Formula & Space group & Case & Theory & Work function φ [eV] \\
\hline
SnPtLa & P-62m & (0001) face, outermost layer La3Pt, subsurface Pt2Sn3 & r2SCAN & 2.9 \\